amorphous Ga-Zn oxide (Ga:Zn = 5:1), Ga atom (neighbours O at 1.86, 1.87 and 1.87 Å; nearest metal Ga at 2.94 Å; 1.53 Å from the defect) with the most spin in its sphere at an O vacancy (charge +1; the missing O was bonded to 2 Ga and 1 Zn; nearest metals Ga at 1.5 Å, Zn at 2.3 Å, Ga at 2.4 Å, Ga at 3.0 Å and Zn at 3.5 Å) by r²SCAN (remark: not checked against measurements; a learned potential made the glass; this method's Ga and In couplings were 30 to 70% too small in two measured radicals; the isotropic part lacks core polarization; this form is never the stable one in HSE06) -> isotropic ⁶⁹Ga hyperfine coupling 2801 MHz, principal ⁶⁹Ga hyperfine value (smallest in size) 2716 MHz, principal ⁶⁹Ga hyperfine value (middle in size) 2717 MHz, principal ⁶⁹Ga hyperfine value (largest in size) 2970 MHz
a-GaZnO (Ga:Zn = 2:1), Ga atom (neighbours O at 1.83, 1.88 and 1.90 Å; H at 1.54 Å; nearest metal Ga at 2.94 Å; 1.54 Å from the defect) at an O vacancy holding one H (charge 0; as H on metal; the missing O was bonded to 2 Ga and 1 Zn; nearest metals Ga at 1.8 Å, Ga at 2.1 Å, Zn at 2.4 Å, Ga at 3.6 Å and Ga at 3.6 Å) by r²SCAN (remark: not checked against measurements; a learned potential made the glass; it may ionize in a larger cell; this method's Ga and In couplings were 30 to 70% too small in two measured radicals; the isotropic part lacks core polarization; this form is never the stable one in HSE06) -> isotropic ⁶⁹Ga hyperfine coupling 161 MHz, principal ⁶⁹Ga hyperfine value (smallest in size) 152 MHz, principal ⁶⁹Ga hyperfine value (middle in size) 153 MHz, principal ⁶⁹Ga hyperfine value (largest in size) 178 MHz
a-InGaZnO4 (low density, 5.24 g/cc), Ga atom (neighbours O at 1.84, 1.87 and 1.96 Å; nearest metal Ga at 3.03 Å; 1.75 Å from the defect) with the most spin in its sphere at an O vacancy (charge +1; the missing O was bonded to 2 Ga and 1 Zn; nearest metals Ga at 1.8 Å, Zn at 2.1 Å, Ga at 2.7 Å, Zn at 3.1 Å and Zn at 3.6 Å) by LAK on r2SCAN geometries (remark: not checked against measurements; a learned potential made the glass; the isotropic part lacks core polarization; this form is never the stable one in HSE06) -> isotropic ⁶⁹Ga hyperfine coupling 2768 MHz, principal ⁶⁹Ga hyperfine value (smallest in size) 2690 MHz, principal ⁶⁹Ga hyperfine value (middle in size) 2690 MHz, principal ⁶⁹Ga hyperfine value (largest in size) 2925 MHz
a-InGaO (In:Ga = 1:2), Ga atom (neighbours O at 1.86, 1.89, 2.00, 2.03, 2.08 and 2.24 Å; nearest metal Ga at 2.77 Å; 4.28 Å from the defect) at interstitial H (charge 0; as H on metal; nearest metals Ga at 2.0 Å, Ga at 2.7 Å, Ga at 2.8 Å, Ga at 3.0 Å and Ga at 3.1 Å) by HSE06 on r2SCAN geometries (remark: a learned potential made the glass; this method's Ga and In couplings were 30 to 70% too small in two measured radicals; the isotropic part lacks core polarization; this form is never the stable one in HSE06) -> isotropic ⁶⁹Ga hyperfine coupling 14.8 MHz, principal ⁶⁹Ga hyperfine value (smallest in size) 13.9 MHz, principal ⁶⁹Ga hyperfine value (middle in size) 13.9 MHz, principal ⁶⁹Ga hyperfine value (largest in size) 16.6 MHz